| crystal | space group | system | functional | remark | result |
|---|---|---|---|---|---|
| Ti2W2AlC3 | P-6m2 | Cd substituting for Al (next to 6 Al and 6 W), 12.5% Cd | r²SCAN+rVV10 | doubtful: the cells may differ in a second way, such as a distortion that only some of them made, so their differences needn't come from the stated change | density of electronic states g(E) within roughly 0.4 eV on either side of the Fermi level 0.436 states/eV per atom |
| Sn3Ge3Si2 | Pm | In substituting for Sn (next to 3 Ge and 1 Sn), 1 in 12 | HSE06 | - | density of electronic states g(E) within roughly 0.4 eV on either side of the Fermi level 0.125 states/eV per atom |
| tetragonal MnPd₁₄Ga | #123 | neutral point defect v_Pd (site 5 of 5), 32-atom cell | HSE12s | - | density of electronic states g(E) within roughly 0.4 eV on either side of the Fermi level 0.437 states/eV per atom; spin polarisation near the Fermi level -45.08 %; maximum site-projected spin moment 4.567 Bohr magnetons |
| SrTaNO2 | P4mm | S substituting for N, 1 in 6 | r²SCAN | - | a-axis length 3.972 Å; lattice parameter c 4.461 Å; avg. dopant–NN distance 2.453 Å; volume change per atom 4.355 % |
| rhombohedral Y₃AlO₆ | #148 | neutral point defect v_O (next to 1 Al), 40-atom cell | HSE06 | - | theoretical largest spacing between adjacent energy levels near the Fermi level 3.428 eV; theoretical energy gap between occupied and unoccupied states 2.434 eV |
| tetragonal MgLaPdSi₂ | #119 | (100) slab, 6.3 Å film | r²SCAN | - | surface energy 1.49 J m-2 |
| rhombohedral Ti₅In₂N₃ | #166 | point defect Pb_In, 1 in 8 | r²SCAN+rVV10+SOC | - | density of electronic states g(E) within roughly 0.4 eV on either side of the Fermi level 0.519 states/eV per atom |
| MgTl2SiTe2Se2 | C2 | - | LDA | doubtful: the gap is so narrow that the bands may be inverted | reciprocal of the direction-averaged inverse hole effective mass 0.282 m0 |